1. Gd/Ga co-doped Hf0.5Zr0.5O2 (6.25/6.25 cat.%, antipolar o-phase, Pbca) with 3.12% of its O sites vacant for charge balance, unstressed, disorder represented by a single Hf14Zr14Gd2Ga2O62 quasirandom cell: DFT-LDA (remark: not checked against measurements) min(apc, bpc, cpc) 4.990 Å, middle pseudocubic lattice parameter 5.047 Å, largest pseudocubic lattice parameter 5.188 Å
2. P21/c-phase HfO2 with 12.5% of cation sites Al, 6.25% of cation sites Ge and 3.12% of O sites vacant to compensate charge, unstressed, disorder represented by a single Hf26Al4Ge2O62 quasirandom cell: GGA-PBEsol (remark: not checked against measurements) min(apc, bpc, cpc) 5.066 Å, middle pseudocubic lattice parameter 5.093 Å, largest pseudocubic lattice parameter 5.255 Å
3. Al/Gd co-doped HfO2 (3.12/3.12 cat.%, antipolar o-phase, Pbca) with 1.56% of its O sites vacant for charge balance, unstressed, disorder represented by a single Hf30AlGdO63 quasirandom cell: DFT-LDA (remark: not checked against measurements) min(apc, bpc, cpc) 4.955 Å, middle pseudocubic lattice parameter 5.013 Å, largest pseudocubic lattice parameter 5.172 Å
4. P42/nmc tetragonal HfO2, Ba on 9.38% of cation sites, compensating O vacancies on 4.69% of O sites, unstressed, disorder represented by a single Hf29Ba3O61 quasirandom cell: GGA-PBEsol (remark: not checked against measurements; the tetragonal cell is distorted, and is tetragonal only on average) min(apc, bpc, cpc) 5.134 Å, middle pseudocubic lattice parameter 5.147 Å, largest pseudocubic lattice parameter 5.170 Å
5. Gd/Si co-doped ZrO2 (12.5/6.25 cat.%, antipolar o-phase, Pbca) with 3.12% of its O sites vacant for charge balance, unstressed, disorder represented by a single Zr26Gd4Si2O62 quasirandom cell: r²SCAN (remark: not checked against measurements) min(apc, bpc, cpc) 5.096 Å, middle pseudocubic lattice parameter 5.147 Å, largest pseudocubic lattice parameter 5.277 Å
6. P42/nmc tetragonal ZrO2, Sc on 18.8% of cation sites, compensating O vacancies on 4.69% of O sites, unstressed, disorder represented by a single Zr26Sc6O61 quasirandom cell: DFT-LDA (remark: not checked against measurements) min(apc, bpc, cpc) 5.023 Å, middle pseudocubic lattice parameter 5.024 Å, largest pseudocubic lattice parameter 5.038 Å
7. titanium-doped Hf0.5Zr0.5O2, orthorhombic, space group Pbcn (No. 60), 6.25% cation-site doping, film constrained in plane to the (111) net of the polar phase, biaxially strained by +3%, own lowest-energy orientation, alloy modeled by one Hf15Zr15Ti2O64 SQS: r²SCAN (remark: not checked against measurements) min(apc, bpc, cpc) 5.024 Å, middle pseudocubic lattice parameter 5.199 Å, largest pseudocubic lattice parameter 5.593 Å
8. P42/nmc tetragonal Hf0.5Zr0.5O2, Ga on 12.5% of cation sites, compensating O vacancies on 3.12% of O sites, film constrained in plane to the (001) net of the polar phase, biaxially strained by 0%, own lowest-energy orientation, alloy modeled by one Hf14Zr14Ga4O62 SQS: r²SCAN (remark: not checked against measurements; the tetragonal cell is distorted, and is tetragonal only on average) min(apc, bpc, cpc) 5.027 Å, middle pseudocubic lattice parameter 5.067 Å, largest pseudocubic lattice parameter 5.272 Å